When Pt on Si's site next to Sn on Si's site in diamond cubic Si (Fd-3m) (net spin 1 μB at charge +1 and 0 μB at charge 0) is calculated with DD-r2SCAN (remark: the spin is unsure; from an extrapolated curve; such barriers missed their lab check, and real ones can be far lower), the hole capture barrier Eb (classical, CCD, initial charge state q = 0) is 0.11 eV.

When a Zn atom (bonded to 4 O at 1.88 to 2.22 Å) in a-InGaZnO4 cooled at a rate of 3 × 10¹² K/s (defect-free quenched configuration #2) is calculated with r²SCAN (remark: such values missed their lab check; a learned potential made the glass), the ⁶⁷Zn quadrupolar coupling constant C_Q is 32.6 MHz and the asymmetry parameter of the nuclear quadrupole interaction is 0.78.